DFT results

* Zr32BC24N7 in Pmmm, #47: r2SCAN K_0 237 GPa
* TlGa2AlAs4 in I-4, (110) surface: r2SCAN surface energy per unit area 0.64 J/m2
* MgSi2B12 in Imma: r2SCAN theoretical VBM–CBM gap 0.81 eV
* MgSnP2 in Pna2_1, #33: r2SCAN theoretical VBM–CBM gap 1.79 eV
* MgFe3Ge2O8 in R-3m, #166: r²SCAN+U average volume per atom 10.6 Å³ per atom
* CsMgScS3 in Cmcm, #63: HSE06 theoretical VBM–CBM gap 3.30 eV
* Hf3GeO8 in I-42m, #121: r2SCAN ΔE_f -3.32 eV per atom
* Pa2ZrN3 in Immm, #71: r2SCAN shear modulus 101 GPa, Young's modulus 258 GPa